[LAK on r²SCAN geometries] In-Ga-Zn oxide (amorphous, 1:4:1 metal atomic ratio), Ga atom (neighbours O at 1.95, 1.97, 2.02, 2.04 and 2.10 Å; H at 1.66 Å; nearest metal Zn at 2.74 Å; 1.66 Å from the defect) at interstitial H (charge -1; as H on metal; nearest metals Ga at 1.7 Å, Zn at 1.8 Å, Ga at 2.8 Å, Ga at 3.0 Å and Ga at 3.1 Å) (remark: such values missed their lab check; a learned potential made the glass; usually not the lowest form at this charge): ⁷¹Ga quadrupolar coupling constant C_Q = -16.4 MHz, electric field gradient asymmetry parameter = 0.53
[r²SCAN] amorphous Ga2O3, Ga atom (bonded to 4 O; 3.96 Å from the defect) at an O vacancy with one H 2.4 Å away (charge -1; as H on metal; the missing O was bonded to 4 Ga; the metals nearest to the vacant site are Ga at 1.2 Å, Ga at 1.5 Å, Ga at 3.2 Å, Ga at 3.4 Å and Ga at 3.4 Å) (remark: such values missed their lab check; a learned potential made the glass; metals trap two of the electrons): ⁷¹Ga quadrupolar coupling constant C_Q = 13.5 MHz, electric field gradient asymmetry parameter = 0.10
[r²SCAN] amorphous Ga-Zn oxide (Ga:Zn = 2:1), Ga atom (bonded to 4 O; 3.76 Å from the defect) at interstitial H (charge -1; as H on metal; nearest metals Ga at 1.7 Å, Ga at 1.8 Å, Zn at 2.7 Å, Zn at 3.0 Å and Ga at 3.1 Å) (remark: such values missed their lab check; a learned potential made the glass; usually not the lowest form at this charge): ⁷¹Ga quadrupolar coupling constant C_Q = -18.3 MHz, electric field gradient asymmetry parameter = 0.74
[HSE06 on r²SCAN geometries] amorphous gallium-zinc oxide (5:1 Ga:Zn), Ga atom (neighbours O at 1.85, 1.87 and 1.92 Å; H at 1.60 Å; nearest metal Ga at 2.80 Å; 1.6 Å from the defect) at an O vacancy holding one H (charge -1; as H on metal; the missing O was bonded to 3 Ga; nearest metals Ga at 1.5 Å, Ga at 1.5 Å, Ga at 1.8 Å, Ga at 3.3 Å and Ga at 3.5 Å) (remark: such values missed their lab check; a learned potential made the glass; metals trap two of the electrons): ⁷¹Ga quadrupolar coupling constant C_Q = -26.3 MHz, electric field gradient asymmetry parameter = 0.53